- CoAgAlAs (Pm), -2.25% biaxial strain in the (001) plane: DFT (PBE) density of states within about 0.2 eV of the Fermi energy 0.546 states/eV per atom, elastic strain energy 6.666 meV per atom, ⟨σ_∥⟩ (tension positive) -3.201 GPa
- Pb3Sb (Pm): DFT-LDA (remark: doubtful) density of states within about 0.2 eV of the Fermi energy 0.484 states/eV per atom
- Ru2PtNi (P4/mmm), +2.4% uniaxial strain along [100]: DFT (PBE) density of states within about 0.2 eV of the Fermi energy 1.625 states/eV per atom, avg. Fermi velocity v_F 3.121 10⁵ m/s, elastic strain energy 6.508 meV per atom, uniaxial tensile stress (negative in compression) 6.580 GPa
- Cu4Al3 (C2/m), +2% biaxial strain in the (001) plane: WC density of states within about 0.2 eV of the Fermi energy 0.269 states/eV per atom
- HfSnSe4 (Cmmm): DFT-LDA density of states within about 0.2 eV of the Fermi energy 0.201 states/eV per atom
- LaPt2GeSn (Pmm2), -3% uniaxial strain along [001]: DFT (PBEsol) density of states within about 0.2 eV of the Fermi energy 0.564 states/eV per atom
- Co3Ni4Cu3 (P3m1), +2% biaxial strain in the (0001) plane: DFT (PBEsol) density of states within about 0.2 eV of the Fermi energy 0.952 states/eV per atom, spin polarization P close to the Fermi level -55.99 %, largest atomic spin magnetic moment 1.782 μ_B, elastic strain energy 10.89 meV per atom, ⟨σ_∥⟩ (tension positive) 7.827 GPa
- TiSnSe4, sheet: PBE+SOC density of states within about 0.2 eV of the Fermi energy 0.204 states/eV per atom
- NbTaAl6 (Cmmm): WC density of states within about 0.2 eV of the Fermi energy 0.149 states/eV per atom
- TaNbP2 (Pmm2): DFT (PBEsol) density of states within about 0.2 eV of the Fermi energy 0.190 states/eV per atom
- zirconium(III) nitride (ZrN) (P63/mmc): DFT-LDA density of states within about 0.2 eV of the Fermi energy 0.257 states/eV per atom
- 1T-NiTe2 (P-3m1): optB88-vdW density of states within about 0.2 eV of the Fermi energy 0.588 states/eV per atom, avg. Fermi velocity v_F 5.358 10⁵ m/s
- Ti4CN (I-4m2), -0.5% biaxial strain in the (001) plane: optB88-vdW density of states within about 0.2 eV of the Fermi energy 0.529 states/eV per atom
- CrW2CN2 (Amm2), +1% uniaxial strain along [100]: DFT (PBEsol) density of states within about 0.2 eV of the Fermi energy 0.478 states/eV per atom, elastic strain energy 2.538 meV per atom, uniaxial tensile stress (negative in compression) 8.619 GPa
- face-centered cubic elemental lithium: DFT (PBE) density of states within about 0.2 eV of the Fermi energy 0.499 states/eV per atom, avg. Fermi velocity v_F 7.935 10⁵ m/s, VRH shear modulus G 5.63 GPa, isotropic Young's modulus in the Voigt–Reuss–Hill (VRH) scheme 14.86 GPa, c11 16.27 GPa, c12 12.60 GPa [experiment: Li (phase not stated): shear modulus = 4.24 GPa (83 K), Young's modulus = 11.5 GPa (83 K, low reliability)]
- MgLaTl (P-62m), -0.8% uniaxial strain along [11-20]: DFT (PBE) (remark: doubtful) density of states within about 0.2 eV of the Fermi energy 0.268 states/eV per atom
- ZrTiWSi6 (P2), +0.75% biaxial strain in the (001) plane: DFT (PBEsol) density of states within about 0.2 eV of the Fermi energy 0.260 states/eV per atom, elastic strain energy 2.136 meV per atom, ⟨σ_∥⟩ (tension positive) 3.148 GPa
- FeNiB2 (Amm2), -2.4% biaxial strain in the (001) plane: DFT (PBE) density of states within about 0.2 eV of the Fermi energy 0.398 states/eV per atom, avg. Fermi velocity v_F 3.402 10⁵ m/s, spin polarization P close to the Fermi level 5.00 %, largest atomic spin magnetic moment 1.143 μ_B, elastic strain energy 14.18 meV per atom, ⟨σ_∥⟩ (tension positive) -12.00 GPa
- Mn2PdCo (Pmmm): DFT-LDA (remark: not the ground state; doubtful) density of states within about 0.2 eV of the Fermi energy 1.577 states/eV per atom
- WTe2, sheet, -1.6% biaxial strain in its plane: DFT (PBE) density of states within about 0.2 eV of the Fermi energy 0.183 states/eV per atom
- PtCoOSe (R3m), +2.25% uniaxial strain along [1-100], other dimensions held: PW91 (remark: doubtful) density of states within about 0.2 eV of the Fermi energy 0.499 states/eV per atom
- Zr4CN3 (Cmmm): DFT-LDA density of states within about 0.2 eV of the Fermi energy 0.273 states/eV per atom
- α′-Ag3In (Pm-3m): SCAN (remark: doubtful) density of states within about 0.2 eV of the Fermi energy 0.281 states/eV per atom
- NbVN2 (P4/mmm): DFT-LDA density of states within about 0.2 eV of the Fermi energy 0.712 states/eV per atom, avg. Fermi velocity v_F 4.863 10⁵ m/s